[r²SCAN and r²SCAN+rVV10] Cs2UO2Br4 (P21/c): static relative permittivity = 6
[r²SCAN and r²SCAN+rVV10] Ag2In2Te3S (C2): static relative permittivity = 12
[r²SCAN+U and HSE06] BaMoOF4 (Pbcm): static relative permittivity = 12
[DFT-r2SCAN] Cu₂B₂Se₃S (C2): static relative permittivity = 10
[DFT-r2SCAN] TiSnO4 (I41md): static relative permittivity = 100
[DFT-r2SCAN] Hf₂ON₂ (I4/mmm): static relative permittivity = 12
[r²SCAN+U and HSE06] Ba₂Mo₃O₁₀ (C2/m): static relative permittivity = 41
[DFT-r2SCAN] lithium disilicate (Li₂Si₂O₅) (Ccc2): static relative permittivity = 5
[DFT-r2SCAN] ordered Ga₀.₇₅Al₀.₂₅N (P4̄3m): static relative permittivity = 9
[r²SCAN and r²SCAN+rVV10] Mo3Se2S4 (P3m1): static relative permittivity = 12
[DFT-r2SCAN] SrGaPO (P6₃mc): static relative permittivity = 12
[r²SCAN and r²SCAN+rVV10] BaPTe₃ (P2₁/c): static relative permittivity = 12
[DFT-r2SCAN] Mg₂ZnS₃ (Cc): static relative permittivity = 7
[r²SCAN and r²SCAN+rVV10] strontium oxychloride (Sr₄OCl₆) (P6₃mc): static relative permittivity = 8
[r²SCAN and r²SCAN+rVV10] BaCaZnSb₂ (Cmc2₁): static relative permittivity = 18
[DFT-r2SCAN] Cd₂Ge₂AsP₃ (C2): static relative permittivity = 14